crystal & case & theory & remark & transition level above valence band of bixbyite In2O3 (+6/+4) [eV] \\
\hline
O vacancy with 2 N in place of 2 O beside it near the interface of amorphous Al2O3 on bixbyite In2O3(001) & 0.0 Å into the bixbyite In2O3 from interface 1 & HISS & one site in one model; involves a charge at which two N have bonded as N2 or its anion; includes a wider rearrangement of the stack; the same calculation in HSE06 missed its lab check & 1.68 \\